Computed values

At the a study of an altermagnet's splitting in HSE06 (with r2SCAN+U's k-mesh correction) level, Fe2O(PO4) (P4122) (remark: from a coarse k-mesh) shows a mean altermagnetic splitting in HSE06 of 0.353 eV.
According to a study of an altermagnet's splitting in HSE06 (with r2SCAN+U's k-mesh correction), Ba2Co2O5 (No. 62) (remark: from a coarse k-mesh) has a mean altermagnetic splitting in HSE06 of 0.020 eV.
According to HSE06, CoTaO4 (I41md) has a mean altermagnetic splitting in HSE06 of 0.067 eV.
At the a test of r2SCAN+U's magnetic order (no splitting calculated) level, rutile chromium(IV) oxide (No. 136) shows a mean altermagnetic splitting in HSE06 of 0.000 eV.
At the HSE06 level, MnFeO3 (No. 9) shows a mean altermagnetic splitting in HSE06 of 0.070 eV.
According to a test of r2SCAN+U's magnetic order (no splitting calculated), AgMo2O2(PO4)(P2O7) (No. 14) (remark: not an altermagnet, but too close in energy to one to be ranked) has a mean altermagnetic splitting in HSE06 of 0.000 eV.
According to a test of r2SCAN+U's magnetic order (no splitting calculated), VAsO3 (No. 62) has a mean altermagnetic splitting in HSE06 of 0.000 eV.
At the HSE06 level, FeVO4 (Cc) shows a mean altermagnetic splitting in HSE06 of 0.103 eV.
According to a study of an altermagnet's splitting in HSE06 (with r2SCAN's k-mesh correction), NdCuMnTe3 (Cmcm) (remark: from a coarse k-mesh) has a mean altermagnetic splitting in HSE06 of 0.049 eV.
At the HSE06 level, MnFeF6 (No. 15) shows a mean altermagnetic splitting in HSE06 of 0.110 eV.
According to HSE06, BiFeMoSbO7 (Cc) has a mean altermagnetic splitting in HSE06 of 0.201 eV.
According to a study of an altermagnet's splitting in HSE06 (with r2SCAN's k-mesh correction), Ho2Cu2O5 (Pna21) (remark: from a coarse k-mesh) has a mean altermagnetic splitting in HSE06 of 0.007 eV.
According to HSE06, Y2Ni2Te3O12 (No. 12) has a mean altermagnetic splitting in HSE06 of 0.009 eV.
According to a test of r2SCAN's magnetic order (no splitting calculated), BaRuO4 (No. 14) (remark: not an altermagnet) has a mean altermagnetic splitting in HSE06 of 0.000 eV.
According to HSE06, Sr2N3H (No. 9) has a mean altermagnetic splitting in HSE06 of 0.025 eV.
At the a test of r2SCAN+rVV10's magnetic order (no splitting calculated) level, Rb2PdCr2Se4 (No. 69) (remark: not an altermagnet) shows a mean altermagnetic splitting in HSE06 of 0.000 eV.
According to a study of an altermagnet's splitting in HSE06 (with r2SCAN+U's k-mesh correction), NiTeO3 (nickel(II) tellurite) (No. 62) (remark: from a coarse k-mesh) has a mean altermagnetic splitting in HSE06 of 0.027 eV.
At the HSE06 level, Cu2O(SeO3) (copper oxoselenite) (No. 76) shows a mean altermagnetic splitting in HSE06 of 0.071 eV.
According to a test of r2SCAN+U's magnetic order (no splitting calculated), LiV2O5 (No. 62) has a mean altermagnetic splitting in HSE06 of 0.000 eV.
At the a test of r2SCAN's magnetic order (no splitting calculated) level, BaCu3O4 (P4/mmm) shows a mean altermagnetic splitting in HSE06 of 0.000 eV.
According to HSE06, Cs2MnInF6 (No. 131) has a mean altermagnetic splitting in HSE06 of 0.067 eV.
At the a test of r2SCAN+U's magnetic order (no splitting calculated) level, MnTiO4 (No. 109) (remark: not an altermagnet) shows a mean altermagnetic splitting in HSE06 of 0.000 eV.
At the a test of r2SCAN's magnetic order (no splitting calculated) level, Ba2Fe2O5 (P1) (remark: not an altermagnet) shows a mean altermagnetic splitting in HSE06 of 0.000 eV.
At the HSE06 level, Cs3Mn3GaAsF9 (No. 3) shows a mean altermagnetic splitting in HSE06 of 0.083 eV.
At the HSE06 level, Cs3Mn3InAsF9 (C222) shows a mean altermagnetic splitting in HSE06 of 0.139 eV.
According to HSE06, BiFe2SbO6 (No. 36) has a mean altermagnetic splitting in HSE06 of 0.060 eV.
According to HSE06, AlV2O4 (No. 109) has a mean altermagnetic splitting in HSE06 of 0.095 eV.
At the HSE06 level, VTc2O6 (No. 136) shows a mean altermagnetic splitting in HSE06 of 0.019 eV.
According to a test of r2SCAN+U's magnetic order (no splitting calculated), InVO3 (No. 161) (remark: not an altermagnet) has a mean altermagnetic splitting in HSE06 of 0.000 eV.
According to HSE06, Fe2S3 (diiron trisulfide) (No. 36) has a mean altermagnetic splitting in HSE06 of 0.042 eV.
According to HSE06, Cs7KTl4Mn4Br8Cl16 (No. 5) has a mean altermagnetic splitting in HSE06 of 0.158 eV.
According to a study of an altermagnet's splitting in HSE06 (with r2SCAN+U's k-mesh correction), Fe2GeO5 (I41/amd) (remark: from a coarse k-mesh) has a mean altermagnetic splitting in HSE06 of 0.094 eV.